[r2SCAN] LaNi3Ge3 (#12): enthalpy of formation = -0.53 eV/atom
[r2SCAN] TiWC2 (#194): ρ_calc = 10.51 g cm⁻³, formation energy ΔEcp relative to the most competing phases = 10 meV atom⁻¹, cohesive energy (E_coh) = 7.57 eV/atom, D(EF) = 0.09 per eV per atom